Computed values

r2SCAN run on PrZnGa [P63/mmc] finished: formation energy from the elements = -0.61 eV/atom
r2SCAN run on Ca₂Rh₂Zn₃ [No. 12] finished: formation energy from the elements = -0.48 eV/atom